Simulation summary

| compound | case | method | remark | result |
|---|---|---|---|---|
| free-standing (110) slab of tetragonal (P42/nmc) Hf0.5Zr0.5O2 with 6 cation layers | Miller indices referred to a 3.6 × 3.6 × 5.2 Å cell, alternating Hf and Zr planes, 1 NH3 adsorbed per 26 Å² cell on each surface | HSE06 on r2SCAN+rVV10 geometries | not checked against measurements; it may have no barrier to the lower form; sensitive to the arrangement of H; only metastable; the k-mesh can miss a band edge | ionization energy averaged over both surfaces 6.97 eV; electron affinity E_vac − E_C (avg. of both sides) 1.71 eV; calculated band-gap energy (counting any surface states) 5.26 eV |
| free-standing (100) slab of tetragonal (P42/nmc) HfO2 with 8 cation layers | hkl in the 3.6 × 3.6 × 5.2 Å cell setting, O → 2 Cl substitution at a coverage of 1 per 37 Å² on each surface | r2SCAN+rVV10 | the same calculation in HSE06 missed its lab check; it may have no barrier to the lower form; only metastable; the k-mesh can miss a band edge | ionisation energy I from bulk E_v (mean of top and bottom faces) 9.17 eV |
| freestanding (100)-oriented ZrO2 thin film 6 cation layers thick, cut from the ferroelectric orthorhombic Pca2_1 phase | polar axis along c, each face with 1 extra O in peroxide form per 26 Å² surface cell | r2SCAN+rVV10 | not checked against measurements; it may have no barrier to the lower form; only metastable; the k-mesh can miss a band edge | ionization energy averaged over both surfaces 7.29 eV; electron affinity E_vac − E_C (avg. of both sides) 3.25 eV; calculated band-gap energy (counting any surface states) 4.04 eV |